| Formula | System | Functional | Remark | Result |
|---|---|---|---|---|
| non-crystalline In–Ga–Zn oxide with [In]:[Ga]:[Zn] = 2:1:1 | In atom (bonded to 5 O; 3.51 Å from the defect) at an O vacancy (charge 0; the missing O was bonded to 2 In and 2 Zn; nearest metals Zn at 1.6 Å, In at 1.9 Å, In at 2.2 Å, Zn at 2.4 Å and In at 3.5 Å) | r²SCAN | such values missed their lab check, which had only other elements; a learned potential made the glass | quadrupole coupling C_Q of ¹¹⁵In -183 MHz; field-gradient asymmetry η 0.61 |
| a-InGaZnO4 | In atom (bonded to 6 O; 3.08 Å from the defect) at interstitial H (charge -1; as a hydroxyl; nearest metals Ga at 2.3 Å, Ga at 2.5 Å, Zn at 2.8 Å, In at 2.9 Å and In at 3.0 Å) | LAK on r²SCAN geometries | such values missed their lab check, which had only other elements; a learned potential made the glass; it may ionize in a larger cell; metals trap two of the electrons, and in HSE06 such forms are almost never as stable as charge +1; includes a lasting rearrangement of the glass | quadrupole coupling C_Q of ¹¹⁵In -200 MHz |
| amorphous In-Ga oxide (In:Ga = 3:1) | In atom (bonded to 6 O; 3.40 Å from the defect) at interstitial H (charge -1; as H on metal; nearest metals In at 1.7 Å, Ga at 2.3 Å, In at 3.0 Å, Ga at 3.2 Å and Ga at 3.2 Å) | LAK on r²SCAN geometries | such values missed their lab check, which had only other elements; a learned potential made the glass; the structure isn't a minimum in HSE06; usually not the lowest form at this charge; includes a lasting rearrangement of the glass | quadrupole coupling C_Q of ¹¹⁵In 146 MHz |
| non-crystalline In–Ga–Zn oxide with [In]:[Ga]:[Zn] = 10:1:1 | In atom (with a share of the trapped electrons; neighbours O at 2.17, 2.19, 2.20 and 2.39 Å; nearest metal In at 2.97 Å; 1.95 Å from the defect) at an O vacancy holding one H (charge -1; as H on metal; the missing O was bonded to 3 In and 1 Zn; nearest metals In at 1.7 Å, In at 2.0 Å, In at 2.3 Å, In at 3.5 Å and In at 3.9 Å) | r²SCAN | such values missed their lab check, which had only other elements; a learned potential made the glass; it may ionize in a larger cell; metals trap two of the electrons, and in HSE06 such forms are almost never as stable as charge +1 | quadrupole coupling C_Q of ¹¹⁵In -230 MHz; field-gradient asymmetry η 0.76 |
| amorphous In-Ga-Zn oxide (In:Ga:Zn = 5:1:6) | In atom (with a share of the trapped electrons; neighbours O at 2.15, 2.18 and 2.18 Å; nearest metal In at 3.07 Å; 2.86 Å from the defect) at interstitial H (charge -1; as a hydroxyl; nearest metals Zn at 2.4 Å, Zn at 2.5 Å, In at 2.5 Å, Zn at 2.5 Å and In at 2.9 Å) | LAK on r²SCAN geometries | such values missed their lab check, which had only other elements; a learned potential made the glass; metals trap two of the electrons, and in HSE06 such forms are almost never as stable as charge +1; includes a lasting rearrangement of the glass; the sign means little, as η is near 1 | quadrupole coupling C_Q of ¹¹⁵In -370 MHz; field-gradient asymmetry η 0.87 |
| amorphous In-Ga-Zn oxide (In:Ga:Zn = 3:1:1) | In atom (bonded to 4 O at 2.01 to 2.13 Å), defect-free, quenched sample 2 | LAK on r²SCAN geometries | such values missed their lab check, which had only other elements; a learned potential made the glass | quadrupole coupling C_Q of ¹¹⁵In 196 MHz |
| non-crystalline In–Ga–Zn oxide with [In]:[Ga]:[Zn] = 4:1:1 | In atom (bonded to 5 O; to 6 O without the defect; 2.35 Å from the defect) at an O vacancy (charge 0; the missing O was bonded to 4 In; nearest metals In at 1.7 Å, In at 1.9 Å, In at 2.4 Å, In at 2.7 Å and In at 3.5 Å) | LAK on r²SCAN geometries | such values missed their lab check, which had only other elements; a learned potential made the glass | quadrupole coupling C_Q of ¹¹⁵In -120 MHz |
| non-crystalline In–Ga–Zn oxide with [In]:[Ga]:[Zn] = 2:3:1 | In atom (bonded to 5 O at 2.07 to 2.29 Å), defect-free, melt-quenched sample 1 | r²SCAN with semicore states | such values missed their lab check, which had only other elements; a learned potential made the glass | quadrupole coupling C_Q of ¹¹⁵In -130 MHz |
| non-crystalline In–Ga–Zn oxide with [In]:[Ga]:[Zn] = 5:1:3 | In atom (bonded to 6 O; 3.95 Å from the defect) at an O vacancy holding two H (charge 0; as two H on metals; the missing O was bonded to 2 In and 1 Zn; nearest metals In at 2.1 Å, In at 2.1 Å, Zn at 2.2 Å, In at 3.2 Å and Zn at 3.2 Å) | HSE06 on r²SCAN geometries | such values missed their lab check, which had only other elements; a learned potential made the glass | quadrupole coupling C_Q of ¹¹⁵In 157 MHz |
| non-crystalline In–Ga–Zn oxide with [In]:[Ga]:[Zn] = 4:2:3 | In atom (bonded to 6 O; 3.86 Å from the defect) at an O vacancy holding two H (charge +2; as one H on metal and a hydroxyl; the missing O was bonded to 2 In and 2 Ga; nearest metals Ga at 1.8 Å, Ga at 2.2 Å, In at 2.4 Å, In at 2.5 Å and Zn at 3.5 Å) | LAK on r²SCAN geometries | such values missed their lab check, which had only other elements; a learned potential made the glass | quadrupole coupling C_Q of ¹¹⁵In -236 MHz |
| non-crystalline In–Ga–Zn oxide with [In]:[Ga]:[Zn] = 3:1:2 | In atom (bonded to 6 O; to 5 O without the defect; 3.96 Å from the defect) at an O vacancy (charge 0; the missing O was bonded to 1 In, 1 Ga and 2 Zn; nearest metals In at 1.4 Å, Zn at 1.8 Å, Zn at 2.6 Å, Ga at 3.0 Å and Ga at 3.6 Å) | r²SCAN | such values missed their lab check, which had only other elements; a learned potential made the glass | quadrupole coupling C_Q of ¹¹⁵In 139 MHz; field-gradient asymmetry η 0.51 |
| amorphous In-Ga-Zn oxide (In:Ga:Zn = 1:2:1) | In atom (with a share of the trapped electrons; neighbours O at 2.14, 2.21, 2.33 and 2.42 Å; nearest metal Zn at 2.57 Å; 2.78 Å from the defect) at interstitial H (charge -1; as a hydroxyl; nearest metals Ga at 2.5 Å, Ga at 2.6 Å, Zn at 2.6 Å, In at 2.8 Å and Ga at 2.8 Å) | LAK on r²SCAN geometries | such values missed their lab check, which had only other elements; a learned potential made the glass; it may ionize in a larger cell; metals trap two of the electrons, and in HSE06 such forms are almost never as stable as charge +1 | quadrupole coupling C_Q of ¹¹⁵In -350 MHz; field-gradient asymmetry η 0.40 |
| non-crystalline In–Ga–Zn oxide with [In]:[Ga]:[Zn] = 2:2:1 | In atom (bonded to 6 O at 2.14 to 2.32 Å), defect-free, melt-quenched sample 1 | LAK on r²SCAN geometries | such values missed their lab check, which had only other elements; a learned potential made the glass | quadrupole coupling C_Q of ¹¹⁵In 120 MHz |
| amorphous InZnO_x (In/Zn = 1/1) | In atom (bonded to 6 O at 2.06 to 2.23 Å), defect-free, melt-quenched sample 1 | HSE06 on r²SCAN geometries | such values missed their lab check, which had only other elements; a learned potential made the glass | quadrupole coupling C_Q of ¹¹⁵In 158 MHz |
| amorphous In-Ga-Zn oxide (In:Ga:Zn = 1:1:2) | In atom (bonded to 6 O; 3.15 Å from the defect) at an O vacancy holding one H (charge -1; as H on metal; the missing O was bonded to 1 In, 1 Ga and 2 Zn; nearest metals In at 1.7 Å, In at 2.1 Å, Zn at 2.2 Å, Ga at 2.7 Å and Zn at 3.2 Å) | LAK on r²SCAN geometries | such values missed their lab check, which had only other elements; a learned potential made the glass; metals trap two of the electrons, and in HSE06 such forms are almost never as stable as charge +1; includes a lasting rearrangement of the glass | quadrupole coupling C_Q of ¹¹⁵In -267 MHz |
| amorphous In-Ga-Zn oxide (In:Ga:Zn = 3:2:1) | In atom (neighbours O at 2.01, 2.06, 2.11 and 2.15 Å; nearest metal Ga at 3.27 Å; 3.5 Å from the defect) at interstitial H (charge +1; as a hydroxyl; nearest metals Ga at 2.4 Å, Ga at 2.7 Å, In at 2.8 Å, Ga at 3.1 Å and Ga at 3.4 Å) | LAK on r²SCAN geometries | such values missed their lab check, which had only other elements; a learned potential made the glass | quadrupole coupling C_Q of ¹¹⁵In -343 MHz; field-gradient asymmetry η 0.47 |
| amorphous InZnO_x (In/Zn = 1/3) | In atom (with a share of the trapped electrons; neighbours O at 2.14, 2.19 and 2.20 Å; nearest metal Zn at 2.86 Å; 1.7 Å from the defect) at an O vacancy (charge 0; the missing O was bonded to 1 In and 3 Zn; nearest metals In at 1.7 Å, Zn at 1.8 Å, Zn at 1.9 Å, Zn at 2.3 Å and Zn at 3.4 Å) | LAK on r²SCAN geometries | such values missed their lab check, which had only other elements; a learned potential made the glass | quadrupole coupling C_Q of ¹¹⁵In -288 MHz; field-gradient asymmetry η 0.07 |
| amorphous In-Ga-Zn oxide (In:Ga:Zn = 2:1:2) | In atom (bonded to 6 O; 3.50 Å from the defect) at interstitial H (charge -1; as H on metal; nearest metals Zn at 1.6 Å, Ga at 1.8 Å, In at 3.0 Å, Zn at 3.5 Å and In at 3.5 Å) | r²SCAN | such values missed their lab check, which had only other elements; a learned potential made the glass; usually not the lowest form at this charge; includes a lasting rearrangement of the glass | quadrupole coupling C_Q of ¹¹⁵In -129 MHz; field-gradient asymmetry η 0.69 |
| a-In2O3 | In atom (bonded to 5 O; 3.28 Å from the defect) at an O vacancy holding one H (charge -1; as H on metal; the missing O was bonded to 3 In; nearest metals In at 2.1 Å, In at 2.4 Å, In at 2.5 Å, In at 3.2 Å and In at 3.6 Å) | r²SCAN | such values missed their lab check, which had only other elements; a learned potential made the glass; it may ionize in a larger cell; metals trap two of the electrons, and in HSE06 such forms are almost never as stable as charge +1; includes a lasting rearrangement of the glass | quadrupole coupling C_Q of ¹¹⁵In -135 MHz; field-gradient asymmetry η 0.82 |
| amorphous InGaO_x (In/Ga = 1/1) | In atom (bonded to 6 O; 3.64 Å from the defect) at interstitial H (charge -1; as H on metal; nearest metals In at 1.9 Å, In at 2.3 Å, In at 2.7 Å, In at 3.2 Å and Ga at 3.4 Å) | r²SCAN | such values missed their lab check, which had only other elements; a learned potential made the glass; usually not the lowest form at this charge | quadrupole coupling C_Q of ¹¹⁵In -357 MHz; field-gradient asymmetry η 0.37 |
| non-crystalline In–Ga–Zn oxide with [In]:[Ga]:[Zn] = 1:1:4 | In atom (bonded to 5 O at 1.99 to 2.41 Å), defect-free, melt-quenched sample 3 | HSE06 on r²SCAN geometries | such values missed their lab check, which had only other elements; a learned potential made the glass; the sign means little, as η is near 1 | quadrupole coupling C_Q of ¹¹⁵In 348 MHz |
| non-crystalline In–Ga–Zn oxide with [In]:[Ga]:[Zn] = 1:4:1 | In atom (with a share of the trapped electrons; neighbours O at 2.09, 2.14, 2.24, 2.31 and 2.59 Å; nearest metal In at 2.82 Å; 3.92 Å from the defect) at interstitial H (charge -1; as a hydroxyl; nearest metals Ga at 2.4 Å, Ga at 2.5 Å, In at 2.6 Å, Ga at 2.7 Å and In at 2.9 Å) | LAK on r²SCAN geometries | such values missed their lab check, which had only other elements; a learned potential made the glass; metals trap two of the electrons, and in HSE06 such forms are almost never as stable as charge +1; includes a lasting rearrangement of the glass; the sign means little, as η is near 1 | quadrupole coupling C_Q of ¹¹⁵In 175 MHz; field-gradient asymmetry η 0.86 |
| amorphous InZnO_x (In/Zn = 2/1) | In atom (bonded to 5 O at 2.01 to 2.31 Å), defect-free, melt-quenched sample 1 | r²SCAN with semicore states | such values missed their lab check, which had only other elements; a learned potential made the glass | quadrupole coupling C_Q of ¹¹⁵In -281 MHz |
| amorphous InGaO_x (In/Ga = 2/1) | In atom (bonded to 6 O; 3.95 Å from the defect) at interstitial H (charge -1; as H on metal; nearest metals In at 1.9 Å, In at 1.9 Å, In at 2.8 Å, In at 3.0 Å and In at 3.3 Å) | r²SCAN | such values missed their lab check, which had only other elements; a learned potential made the glass; usually not the lowest form at this charge; includes a lasting rearrangement of the glass | quadrupole coupling C_Q of ¹¹⁵In 206 MHz; field-gradient asymmetry η 0.58 |